Simulation summary

Task: estimate the r²SCAN-L result for Br4Cl2In2Pd (space group I4/mmm, #139) (-1% uniaxial strain parallel to [001]).
Answer: strain-induced change in total energy 0.306 meV atom⁻¹ and uniaxial stress σ (positive in tension) -0.184 GPa

Task: estimate the MEAM (force field) result for intermetallic Pt7Cu (space group Fm-3m, #225) (under biaxial strain of +3% in the (001) plane, other dimensions fixed).
Answer: strain-induced change in total energy 41.59 meV atom⁻¹ and mean in-plane stress σ_∥ (positive = tensile) 13.83 GPa

Q: What does PET-OMat-S (machine-learned potential) give for intermetallic Zr2TiRh3 (space group Immm, #71) (+4.5% uniaxial strain parallel to [001])?
A: The strain-induced change in total energy is 14.50 meV atom⁻¹ and the uniaxial stress σ (positive in tension) is 5.946 GPa.

Task: estimate the PET-OMAD-S (machine-learned potential) result for AuNiSn (space group P-62m) (-0.8% biaxial strain in the (11-20) plane).
Answer: strain-induced change in total energy 0.548 meV atom⁻¹ and mean in-plane stress σ_∥ (positive = tensile) -0.721 GPa

Q: What does MEAM (force field) give for rock-salt NbC (space group Fm-3m) (-0.8% biaxial strain in the (110) plane)?
A: The strain-induced change in total energy is 2.932 meV atom⁻¹ and the mean in-plane stress σ_∥ (positive = tensile) is -4.995 GPa.

Task: estimate the PET-OMat-S (machine-learned potential) result for NaPuCO5 (space group P63/mmc) (+3.6% biaxial strain in the (11-20) plane).
Answer: strain-induced change in total energy 6.368 meV atom⁻¹ and mean in-plane stress σ_∥ (positive = tensile) 1.917 GPa

Task: estimate the rigid-ion Morse (force field) result for tetragonal O3SrTi ((110) in-plane biaxial strain of +1.5%) (remark: doubtful).
Answer: strain-induced change in total energy 4.135 meV atom⁻¹ and mean in-plane stress σ_∥ (positive = tensile) 3.576 GPa

Q: What does rev-vdW-DF2 give for Bi3SbS2Te4 (space group R3m) (-2.4% biaxial strain in the (0001) plane)?
A: The strain-induced change in total energy is 8.572 meV atom⁻¹ and the mean in-plane stress σ_∥ (positive = tensile) is -1.877 GPa.

Q: What does rev-vdW-DF2 give for the barium cadmium sulfide Ba2CdS3 (space group Pnma, #62) (+1.8% [100]/[001] shear strain)?
A: The strain-induced change in total energy is 0.731 meV atom⁻¹ and the τ_shear is 0.452 GPa.

Task: estimate the Tersoff (force field) result for wurtzite ZnO (space group P63mc) (-2.4% biaxial strain in the (10-10) plane).
Answer: strain-induced change in total energy 6.815 meV atom⁻¹ and mean in-plane stress σ_∥ (positive = tensile) -3.412 GPa

Q: What does PBEsol give for In3B2SbAs4 (space group Imm2) (-1.2% uniaxial strain along [100]) (remark: doubtful)?
A: The strain-induced change in total energy is 0.766 meV atom⁻¹.

Task: estimate the PBEsol result for AsBi2Ru6SbTi4 (space group Cm, #8) ((001) in-plane biaxial strain of -1%).
Answer: strain-induced change in total energy 3.414 meV atom⁻¹ and mean in-plane stress σ_∥ (positive = tensile) -3.104 GPa

Q: What does MACE-MPA-0 (machine-learned potential) give for C2In12NP3 (space group P1, #1) (under biaxial strain of +2.4% in the (001) plane, other dimensions fixed)?
A: The strain-induced change in total energy is 6.936 meV atom⁻¹ and the mean in-plane stress σ_∥ (positive = tensile) is 1.990 GPa.

Q: What does MACE-MPA-0 (machine-learned potential) give for intermetallic Hf4MoWPb2 (space group P4/mmm, #123) ((100) in-plane biaxial strain of +1%)?
A: The strain-induced change in total energy is 1.757 meV atom⁻¹ and the mean in-plane stress σ_∥ (positive = tensile) is 1.325 GPa.

Task: estimate the CHGNet 0.3.0 (machine-learned potential) result for GeHgLi2S2Se2 (space group Fmm2, #42) (under biaxial strain of +2% in the (001) plane, other dimensions fixed).
Answer: strain-induced change in total energy 3.357 meV atom⁻¹ and mean in-plane stress σ_∥ (positive = tensile) 1.008 GPa

Q: What does PET-OMat-S (machine-learned potential) give for cubic Nb3Sn (under biaxial strain of -3% in the (110) plane, other dimensions fixed)?
A: The strain-induced change in total energy is 36.88 meV atom⁻¹ and the mean in-plane stress σ_∥ (positive = tensile) is -11.37 GPa.